C interstitial near the nitrided SiO2–4H-SiC(11-20) interface, 0.9 Å into a-SiO2 from interface 2, q = +2: 1 N neighbours, q = -2: 1 H + 1 O + 2 Si neighbours by TASK (remark: one site in one model; the same calculation in HSE06 missed its lab check) => transition level above valence band of 4H-SiC (+1/0) 0.01 eV